Computed values

Formula; Symmetry; Case; Method; Calculated band-gap energy [eV]
rhombohedral HfWC2; R-3m, #166; +2% uniaxial strain along [1-100]; PBE; 0.00
orthorhombic Al3P2As; Imm2, #44; -1% uniaxial strain along [001]; GW (G0W0@PBE); 2.14